Computed values

formula; symmetry; case; theory; remark; result
free-standing ZrO2 slab (parent phase: tetragonal P42/nmc, orientation: (110), cation layers: 4); -; indexing cell: 3.6 × 3.6 × 5.2 Å, adsorbates: none, symmetry: constrained; HSE06 on r²SCAN+rVV10 geometries; "this method missed its lab check; keeps its phase only while its symmetry is held; the k-mesh can miss a band edge"; ionisation energy from the bulk band edge (mean of both faces) 8.92 eV
alpha-quartz SiO2; P3221; Mg on Si's site next to S on O's site, charge +2, atom: O with 1 S at 1.60 Å and 1 Si at 1.72 Å, 1.5 Å from the defect; DFT (r2SCAN); -; "ground-state partial charge on oxygen from Bader analysis -1.37 e; change in O Bader charge relative to the perfect crystal 0.25 e"
amorphous InGaZnO4 (cooled at 3 K/ps); -; "O atom (bonded to 4 In; to 4 In and 1 Zn without the defect; 2.67 Å from the defect) at an O vacancy (charge 0; the missing O was bonded to 2 In and 1 Ga; nearest metals Ga at 1.6 Å, In at 1.8 Å, In at 2.4 Å, Ga at 3.3 Å and Zn at 3.4 Å)"; DFT (r2SCAN); "such values missed their lab check; a learned potential made the glass"; "oxygen-17 quadrupolar coupling C_Q -2.83 MHz; EFG tensor asymmetry 0.82"
the reaction Co(iPr-amd)2* → Co(iPr-amd)* + iPr-amd* on Co/Si-terminated CoSi(100); -; iPr-amd: N,N'-diisopropylacetamidinate; RPBE//rev-vdW-DF2; "may be bound too weakly, as this method favours another spin; the barrier may be far too high, as the path may not begin at the reactant's lowest pose; only an estimate, as no saddle converged"; energy of the activated complex relative to the reactant in the gas phase 1.00 eV
Zr2Ga3; No. 43; r²SCAN geometry, c < a < b setting; DFT (r2SCAN); -; average Fermi velocity 4.37 ×10⁵ m/s
hexagonal GaN; -; substitutional iron impurity at the gallium site complexed with the hydrogen interstitial (Fe(Ga)–H(i)), charge +1, spin 5/2, about C3v symmetry, nucleus: N with 4 Ga at 2.01 to 2.08 Å and 1 Fe at 2.21 Å, 2.21 Å from the atom with the most spin; r²SCAN on HSE06 geometries; -; "¹⁴N quadrupole coupling constant e²qQ/h 0.77 MHz; N↑ − N↓ in the atom's Voronoi cell 0.149 electrons"
diamond-cubic Ge; Fd-3m; N on Ge's site; DFT (r2SCAN); this charge state isn't settled; "N–Ge nearest-neighbour bond length for charge -1 2.11 angstrom; N dopant offset from the lattice site at q = -1 0.02 angstrom"
4H-SiC (space group P6₃mc) with 0.781% of the Si atoms replaced by Ga (3.8×10²⁰ cm⁻³); -; periodically repeated neutral dopants, h site coordinated by 4 C, r2SCAN lattice constants of the pristine host, site symmetry 3m, no SOC; TASK on r²SCAN geometries; "not checked against measurements; another form is close in energy, and other methods may prefer it; the mass is rough, as the band is strongly mixed"; v_doped/v_undoped (band velocity at the Fermi surface, supercell folding corrected) 0.97
the reaction WF3* → WF2* + F* on W(110); -; -; rev-vdW-DF2; -; "d_TS(W-F), breaking bond 2.92 angstrom; absolute value of the transition-state imaginary frequency, frozen slab 125 cm⁻¹; net adsorbate charge at the transition state from Bader analysis -0.95 e; ZPE correction to the forward barrier -0.02 eV"
the transition state of the gas-phase protolysis Pt(MeCp)(CH3)3 + N2H4 → Pt(NH2NH)(CH3)3 + MeCpH; -; "singlet path; MeCpH: 1-methylcyclopentadiene"; ωB97X-D3(BJ); -; "interatomic distance R(H-C) of the incipient bond 1.18 angstrom; MBO of the forming H–C bond 0.74"
O-deficient site (V_O) with 2 F added, close to the a-SiO2/a-InGaZnO4 interface; -; 2.2 Å deep in a-InGaZnO4, measured from interface 2; HISS; "one site in one model; not checked against measurements"; "E_b relative to 2 free F atoms (positive if bound), at fixed charge q = 0 9.40 eV; binding energy against dissociation into 2 free F atoms (positive = bound), at E_F = E_C of amorphous InGaZnO4 9.40 eV"
amorphous Al2O3 with 7.2×10¹⁴ OH/cm²; -; "WCl5 adsorbed on a full inhibitor layer of acetic acid (bound by AcOH + OH* → C2H3O2* + H2O; 5.4 per nm²), surface cell area 1.11 nm²"; r²SCAN+rVV10; "not checked against measurements; one patch of a glass that a learned potential made; the reference layer relaxed to a lower form; the slab has a lower form"; energy of molecular adsorption, with negative values meaning bound -1.46 eV
C2H6(ads) on Al3Ti(110) with Al termination; -; -; rev-vdW-DF2; -; "length of the C–H bond in the adsorbed state 1.10 angstrom; intra-adsorbate C–C bond length 1.53 angstrom"
monoclinic HfO2; -; substitutional nitrogen impurity at the oxygen site complexed with a substitutional nitrogen impurity at the oxygen site (N(O)–N(O)), charge +3, at a 3-fold site of O, C1 symmetry, local vibrational mode: the only one, mainly a stretch of N-N; HSE06 at r²SCAN's lattice; its lab check passed, but had no case like this; harmonic frequency ω 1987 cm⁻¹
amorphous In-Ga-Zn oxide (In:Ga:Zn = 4:2:3); -; "O atom (bonded to 2 In and 1 Ga; 2.78 Å from the defect) at interstitial H (charge -1; as H on metal; nearest metals Ga at 1.8 Å, In at 1.8 Å, Zn at 2.5 Å, In at 2.8 Å and Ga at 2.8 Å)"; LAK on r²SCAN geometries; "such values missed their lab check; a learned potential made the glass; usually not the lowest form at this charge"; oxygen-17 quadrupolar coupling C_Q 4.82 MHz
bare Mo(110) slab; -; "reaction tBuCOOH → C5H9O* + O* + H* (in which further bonds part too; tBuCOOH = pivalic acid), surface cell area 1.12 nm²"; rev-vdW-DF2//r²SCAN+rVV10; "not checked against measurements; other bonds change too"; reaction energy to the adsorbed products, relative to the separated reactants -4.26 eV